Computed values

- Sc2NCl2 (#164), element: N, hole: half: r2SCAN, with half a hole first inflection of the N K edge with half a hole 398.8 eV, first peak of the N K edge with half a hole 399.2 eV, cross-section at the first peak of the N K edge with half a hole 2.004 Mb, tallest peak of the N K edge with half a hole 401.3 eV